At the SevenNet-0 (machine-learned potential) level, Ni4ZnAl3 (space group P4/mmm) shows a ΔE_f of -0.6 eV per atom.
At the MACE-MPA-0 (machine-learned potential) level, Ge2SnSiO8 (space group P-1) shows a transverse sound velocity v_t of the polycrystalline aggregate of 4.691 km/s and a θ_D from the mean sound velocity of 721.1 K.